Simulation summary

Crystal, Space group, Case, Method, Remark, Result
AuAsTe, Pca21, "two-dimensional structure, 2-layer stack", v2-sregTM, -, E_vac − E_CBM 4.18 eV
ZrBaP2, R-3m, "(11-20) slab, slab thickness = 5.9 Å", PBEsol, -, WF 3.44 eV
In3GaN4, I-42m, "Sn substituting for In (site 2 of 2), 8.33% Sn", vdW-DF3-opt1, -, computed HOMO-LUMO energy gap ΔE_HL 0.000 eV
ordered GeS1.5Se0.5, Cm, "As_Se, 1 out of 6", rVV10, -, total spin magnetic moment of the cell 1 Bohr magnetons; maximum site-projected spin moment 0.415 Bohr magnetons
Cu4RhTa, F-43m, "Fe_Rh, 1 out of 4", HSEsol, -, DOS within ~0.4 eV of E_F 0.330 states/eV per atom; spin polarization near the Fermi level -16.70 %; total spin magnetic moment of the cell 1.356 Bohr magnetons; maximum site-projected spin moment 3.108 Bohr magnetons
CdKSbCl6, P312, "(11-20) slab, slab thickness = 3.4 Å", PBEsol, -, E_vac − E_CBM 4.22 eV
PtAu3, -, "(11-20) film, about 7 Å thick ({110} on the underlying cubic axes), with Pd for the outermost Au", PBEsol, -, DOS within ~0.2 eV of E_F 1.054 states/eV per atom
NiMgP, P63/mmc, "B_P, 1 out of 8", AM05, doubtful, substitution energy E_sub 2.04 eV